Relaxed structures from a DFT study of the reaction AlH(CH3)2* → Al(CH3)2* + H* on Al/Sc-terminated Al3Sc(111) precovered with 5.2 I per nm²

They can include metastable forms and reference structures, such as a clean host or a free molecule. Learned potentials proposed many of the starting structures, and made any amorphous part.

A slab (Al48I6Sc16), relaxed in rev-vdW-DF2 with the first 32 atoms held:
70
Lattice="11.5808 0 0 -5.7904 10.0292 0 0 0 25" pbc="T T F"
Sc 0 0 6
Al 2.895 0 6
Sc 5.79 0 6
Al 8.686 0 6
Al -1.448 2.507 6
Al 1.448 2.507 6
Al 4.343 2.507 6
Al 7.238 2.507 6
Sc -2.895 5.015 6
Al 0 5.015 6
Sc 2.895 5.015 6
Al 5.79 5.015 6
Al -4.343 7.522 6
Al -1.448 7.522 6
Al 1.448 7.522 6
Al 4.343 7.522 6
Al 1.448 0.836 8.364
Al 4.343 0.836 8.364
Al 7.238 0.836 8.364
Al 10.133 0.836 8.364
Sc 0 3.343 8.364
Al 2.895 3.343 8.364
Sc 5.79 3.343 8.364
Al 8.686 3.343 8.364
Al -1.448 5.85 8.364
Al 1.448 5.85 8.364
Al 4.343 5.85 8.364
Al 7.238 5.85 8.364
Sc -2.895 8.358 8.364
Al 0 8.358 8.364
Sc 2.895 8.358 8.364
Al 5.79 8.358 8.364
Al 0.007 1.658 10.73
Al 1.45 4.182 10.717
Al 4.343 4.17 10.701
Al 7.253 4.185 10.673
Al -2.927 6.703 10.717
Al 2.883 6.695 10.705
Sc 5.766 6.662 10.746
Al -1.447 9.196 10.715
Al 1.418 9.19 10.72
Sc 2.882 1.668 10.781
Al 5.779 1.689 10.806
Sc 8.682 1.671 10.825
Al -1.404 4.165 10.763
Sc -0.027 6.687 10.807
Al -4.352 9.169 10.802
Al 4.353 9.206 10.774
Sc -2.882 5.021 13.048
Sc 2.94 5.05 13.034
Al -1.335 2.554 13.065
Al 4.306 2.582 13.122
Al 7.199 2.592 13.132
Al 5.855 4.947 13.116
Al -1.583 7.55 13.13
Al 1.518 7.518 13.139
Al 4.343 7.567 13.103
Al 2.85 9.931 13.131
Al -2.888 9.955 13.097
Al 1.436 2.639 13.192
Al 0.112 5.025 13.204
Al 7.229 7.502 13.191
Sc -0.022 10.017 13.157
Sc -0.006 0.025 13.261
I 5.779 1.853 15.521
I 4.306 5.82 15.513
I -0.053 8.101 15.52
I 9.66 0.192 15.626
I 1.819 0.759 15.553
I -1.689 4.384 15.565
